Q: What does hybrid DFT (HSE06) give for ScAlB2O6 (R-3)?
A: The calculated minimum vertical gap between the valence and conduction bands is 6.75 eV.

Task: estimate the HSE06+D3 result for silicon(IV) selenide (SiSe2) (P-3m1).
Answer: calculated minimum vertical gap between the valence and conduction bands 1.90 eV, mass density 5.11 g/cc and E_hull (compound itself excluded from the hull) 53 meV/atom
In the lab, SiSe2 (Ibam) shows a density of 3.65 g/cm³.

Task: estimate the hybrid DFT (HSE06) result for CHOF3 (Cmc2_1).
Answer: calculated minimum vertical gap between the valence and conduction bands 10.10 eV

Q: What does hybrid DFT (HSE06) give for ZrBiSrCs3Te3 (P-1)?
A: The calculated minimum vertical gap between the valence and conduction bands is 1.91 eV.